Q: What does HSE06 give for gallium(III) arsenate in C2/m, no. 12?
A: The calculated smallest direct gap is 3.554 eV.

Task: estimate the LDA (VWN) result for Sc5RuPd4 in P4/mmm.
Answer: calculated band gap 0.0 eV

Task: estimate the r2SCAN result for Ca3 S4 Sr1 in Cmmm, no. 65 (remark: doubtful).
Answer: mean electron mass 0.42 electron masses

Q: What does HSE06 give for Ag3 Pt4 W1 in I4/mmm, no. 139 (on the lattice of WPt4Cu3)?
A: The density of states within about 0.2 eV of the Fermi level is 0.299 states/eV per atom.

Task: estimate the HSE06 result for Cs2BaTe2 in Ibam.
Answer: density 3.718 g/cm³, mean distance to the nearest neighbour 3.538 Å, lattice constant a 9.290 Å, lattice constant b 14.89 Å, lattice constant c 8.500 Å and mean distance from the Ba site to its 4 nearest neighbours 3.364 Å

Q: What does AM05 give for MnFe2Co2 in Fmm2 (remark: doubtful: it includes the strain energy of another functional's geometry)?
A: The energy of formation is 0.1 eV per atom.

Q: What does MACE-MPA-0 (machine-learned potential) give for Ca2ReO4 in I4/mmm (remark: without LO-TO splitting)?
A: The top optical phonon is 771 cm⁻¹.

Task: estimate the MACE-MPA-0 (machine-learned potential) result for As1 Cd1 Sb1 Sn1 in Cc, no. 9 (+2% uniaxial strain along [001]).
Answer: volume 33 Å³ per atom

Task: estimate the r²SCAN+D3(BJ) result for SbPS in P4/nmm (on the lattice of SbPSe).
Answer: density of states within about 0.2 eV of the Fermi level 0.336 states/eV per atom

Q: What does mBEEF give for AgPt7 in R-3m (at 7.5 GPa)?
A: The density of states within about 0.2 eV of the Fermi level is 1.453 states/eV per atom.

Task: estimate the vdW-DF3-opt2 result for F5 Pb2 Tl1 in I4/mmm, no. 139.
Answer: elastic constant C33 34.33 GPa, elastic constant C44 7.00 GPa and Poisson's ratio (Hill average) 0.307

Task: estimate the HSE06 result for Hf1 N1 O2 Y1 in I2_12_12_1, no. 24.
Answer: mean electron mass 0.54 electron masses

Task: estimate the r²SCAN+rVV10 result for As2 Ga1 In3 Sb2 in Pm, no. 6.
Answer: density 5.625 g/cm³, mean distance to the nearest neighbour 2.615 Å, lattice constant a 7.177 Å, lattice constant b 4.357 Å, lattice constant c 7.624 Å and β of the conventional cell 90.22 °

Q: What does HSEsol give for Bi3 Sb1 Se1 Te5 in Pm, no. 6 (+1% biaxial strain in the (001) plane)?
A: The calculated band gap is 0.4 eV.

Task: estimate the DSH result for rhombohedral perovskite BiAlO3 (+1.2% uniaxial strain along [11-20]).
Answer: calculated smallest direct gap 4.886 eV

Task: estimate the LDA result for Co1 Ni4 Pd2 Pt1 in P4/mmm, no. 123.
Answer: lowest optical phonon at the zone centre (negative if imaginary) 110.9 cm⁻¹